Q: What does HSE06 (relaxed in HSE06) give for the O-site Cl dopant in a-InGaZnO4 (3 K/ps quench) (at an O site originally bonded to Zn at 1.98 Å, In at 2.15 Å, In at 2.17 Å, In at 2.19 Å) (remark: a learned potential made the glass; not checked against measurements; one site in one model; includes a lasting rearrangement of the glass)?
A: The (1+/1−) thermodynamic transition level below the conduction band edge is -0.93 eV.